DFT results

Q: What does r2SCAN give for S segregant at the Σ3 (111)[1-10] STGB in bcc Mo (site of lowest segregation energy, one solute atom per 0.69 nm²)?
A: The closest S-Mo separation at the solute atom is 2.22 Å, the Bader charge of solute S is -1.17 e and the atomic volume of the S solute (Voronoi) is 12.9 Å³.